compound & method & r(Mo···Br) of the scissile bond in the transition structure [Å] & absolute value of the transition-state imaginary frequency, frozen slab [cm-1] & q$_{ads}$(TS), net Bader charge [e] & change in forward activation energy on including zero-point energy [eV] \\
\hline
dissociation of adsorbed MoO$_2$Br into adsorbed MoO$_2$ and Br on Mo(111) & rev-vdW-DF2 & 3.65 & 37 & -1.93 & -0.01 \\